Calculated properties

Crystal & Symmetry & Case & Theory & Absolute Seebeck coefficient S(T = 900 K) at doping level N = 1e+18 cm⁻³ [μV/K] & Absolute Seebeck coefficient S(T = 900 K) at doping level N = 1e+19 cm⁻³ [μV/K] & Absolute Seebeck coefficient S(T = 900 K) at doping level N = 1e+20 cm⁻³ [μV/K] & Absolute Seebeck coefficient S(T = 900 K) at doping level N = 1e+21 cm⁻³ [μV/K] \\
\hline
Zn$_3$GeF$_8$ & #8 & n-type carriers & r²SCAN+SOC & -720 & -522 & -324 & -129 \\